Calculated properties

RbK3Ag2As2 in Pm by r2SCAN+rVV10 -> nearest neighbours (Ag–As) 2.54 Å, nearest neighbours (K–As) 3.38 Å, nearest neighbours (K–K) 3.43 Å, nearest neighbours (Rb–K) 3.44 Å
cubic F6HfMn in Fm-3m by r2SCAN+U -> nearest neighbours (Hf–F) 2.00 Å, nearest neighbours (Mn–F) 2.11 Å
monoclinic C12H19NO2 in Cc by r2SCAN+rVV10 -> nearest neighbours (H–O) 0.98 Å, nearest neighbours (C–H) 1.09 Å, nearest neighbours (C–O) 1.24 Å, nearest neighbours (C–N) 1.34 Å
TaMoB3 in Cmcm by r2SCAN -> nearest neighbours (B–B) 1.79 Å, nearest neighbours (Mo–B) 2.27 Å, nearest neighbours (Ta–B) 2.41 Å
monoclinic Am2Br5 in P21/m by r2SCAN+rVV10 -> nearest neighbours (Am–Br) 2.92 Å
Cr2Rh5Ir in Pbam by r2SCAN -> nearest neighbours (Cr–Rh) 2.67 Å, nearest neighbours (Rh–Ir) 2.67 Å, nearest neighbours (Rh–Rh) 2.68 Å
orthorhombic CaPt2Y in Pmn21 by r2SCAN -> nearest neighbours (Pt–Pt) 2.81 Å, nearest neighbours (Y–Pt) 2.89 Å, nearest neighbours (Ca–Pt) 3.00 Å
monoclinic F6K3Lu in C2/m by r2SCAN -> nearest neighbours (Lu–F) 2.13 Å, nearest neighbours (K–F) 2.57 Å